Computed values

| Crystal | Symmetry | Theory | Result |
|---|---|---|---|
| δ-Sb2Te | - | r2SCAN+rVV10 | negative of the ratio of the real to the imaginary part of the permittivity at 633 nm 0.22; solar absorptance of an opaque sample 31 %; VLT (10 nm film) 9 %; width of the hyperbolic region 0.00 eV; mean imaginary part of the interband dielectric function from 800 to 2500 nm 49 |
| BiSb | R3m | r2SCAN+rVV10 | negative of the ratio of the real to the imaginary part of the permittivity at 633 nm 0.28; solar absorptance of an opaque sample 27 %; VLT (10 nm film) 8 %; width of the hyperbolic region 0.00 eV; mean imaginary part of the interband dielectric function from 800 to 2500 nm 76 |
| Au3NaGe | Pa-3 | DFT (r2SCAN) | negative of the ratio of the real to the imaginary part of the permittivity at 633 nm 0.19; solar absorptance of an opaque sample 37 %; VLT (10 nm film) 20 %; mean imaginary part of the interband dielectric function from 800 to 2500 nm 54 |
| CuBr3 | P-1 | r2SCAN+rVV10 | negative of the ratio of the real to the imaginary part of the permittivity at 633 nm 0.24; solar absorptance of an opaque sample 66 %; VLT (10 nm film) 60 %; width of the hyperbolic region 0.51 eV; mean imaginary part of the interband dielectric function from 800 to 2500 nm 16 |
| ZnScY | P6_3/mmc | DFT (r2SCAN) | negative of the ratio of the real to the imaginary part of the permittivity at 633 nm 0.23; solar absorptance of an opaque sample 46 %; VLT (10 nm film) 42 %; width of the hyperbolic region 0.00 eV; mean imaginary part of the interband dielectric function from 800 to 2500 nm 39 |